First-principles data

compound & symmetry & case & functional & result \\
\hline
Cu$_{2}$S$_{4}$ScY & P2/m, monoclinic & - & r2SCAN & computed smallest direct band-gap energy E$_{g}$,dir 1.68 eV \\
2H-silicon carbide & - & boron atom occupying a carbon lattice site (BC) & the study of a defect in HSE06 (with r2SCAN+rVV10's lattice and size correction) & HSE06 donor ionization energy 2.88 eV; acceptor transition level of the defect above the valence band maximum (HSE06) 0.62 eV; distance of the deepest charge transition level from the closer band edge, calculated with HSE06 0.62 eV \\
C$_{3}$Sr$_{2}$ & C2/m, monoclinic & - & HSE06 & computed smallest direct band-gap energy E$_{g}$,dir 1.21 eV; bandgap calculated with spin–orbit coupling (SOC) 1.21 eV \\
AlAsBe$_{7}$Te$_{7}$ & Pmm2, orthorhombic & - & r2SCAN+rVV10 & formation energy per atom -0.47 eV/atom \\